First-principles data

With DFT-PBEsol, we obtain for CdMn3Te4 in P-3m1 (no spin) (remark: doubtful: it includes the strain energy of another functional's geometry) an E − E_FM (FM-initialized reference) of 345.0 meV per Mn atom.